First-principles data

When Hf3ZrO8 in P-1, no. 2 is calculated with DFT-r2SCAN, the formation enthalpy is -3.79 eV atom⁻¹.
We ran r2SCAN+U on rutile CrO2 and found that its formation enthalpy is -2.08 eV atom⁻¹. In experiments on CrO2 (P42/mnm), the formation enthalpy is -610 kJ/mol (298 K).
We ran DFT-r2SCAN on Ba3Y2O5F2 in I4/mmm, no. 139 and found that its formation enthalpy is -3.58 eV atom⁻¹.
We ran DFT-r2SCAN on elpasolite Cs2NaYF6 in Fm-3m, no. 225 and found that its formation enthalpy is -3.60 eV atom⁻¹.
When Be(OH)2 in P212121 is calculated with DFT-r2SCAN, the formation enthalpy is -1.83 eV atom⁻¹. Measurements on it find a formation enthalpy of -902.5 kJ/mol (298 K).
We ran DFT-r2SCAN on Ag2CdO4 in I41/a, no. 88 and found that its formation enthalpy is -0.47 eV atom⁻¹.
We ran r2SCAN+rVV10 on KTlO in C2/m, no. 12 and found that its formation enthalpy is -1.13 eV atom⁻¹.
We ran DFT-r2SCAN on La6CrGe2S14 in P1, no. 1 and found that its formation enthalpy is -1.88 eV atom⁻¹.
When K3CuSe2 in R-3c, no. 167 is calculated with r2SCAN+rVV10, the formation enthalpy is -1.04 eV atom⁻¹.
When Ba2Sc2O5 in Ima2, no. 46 is calculated with DFT-r2SCAN, the formation enthalpy is -3.41 eV atom⁻¹.
We ran DFT-r2SCAN on NaSr2IO6 in P21/c, no. 14 and found that its formation enthalpy is -1.99 eV atom⁻¹.
We ran r2SCAN+U on Sr3Fe2PdO9 in P-3m1, no. 164 and found that its formation enthalpy is -2.03 eV atom⁻¹.
When SrVSiO5 in C2/c is calculated with r2SCAN+U, the formation enthalpy is -3.04 eV atom⁻¹.
When Ti6O in P-31m, no. 162 is calculated with DFT-r2SCAN, the formation enthalpy is -0.88 eV atom⁻¹.
When CaFeTi2O6 in P42/nmc, no. 137 is calculated with r2SCAN+U, the formation enthalpy is -3.01 eV atom⁻¹.
When Na3GaF6 in P21/c is calculated with DFT-r2SCAN, the formation enthalpy is -3.02 eV atom⁻¹.
We ran DFT-r2SCAN on Ca3WO6 in R-3, no. 148 and found that its formation enthalpy is -3.07 eV atom⁻¹. In the lab, Ca3WO6 (P21/c) shows a formation enthalpy of -2933 kJ/mol (298 K).
When sigma-Ni2P2O7 is calculated with r2SCAN+U, the formation enthalpy is -2.10 eV atom⁻¹.
When V5S6 in P-31c is calculated with DFT-r2SCAN, the formation enthalpy is -1.31 eV atom⁻¹.
When BaNd2ZnS5 in I4/mcm, no. 140 is calculated with DFT-r2SCAN, the formation enthalpy is -2.10 eV atom⁻¹.
We ran DFT-r2SCAN on GeF3 in Fm-3m and found that its formation enthalpy is -2.40 eV atom⁻¹.
When Sn2Sb2Te5 in P-3m1, no. 164 is calculated with r2SCAN+rVV10, the formation enthalpy is -0.20 eV atom⁻¹.
We ran DFT-r2SCAN on Cd2OSe in I-42d, no. 122 and found that its formation enthalpy is -0.93 eV atom⁻¹.
When Ag3Ni2O4 in P63/mmc, no. 194 is calculated with r2SCAN+U, the formation enthalpy is -0.66 eV atom⁻¹.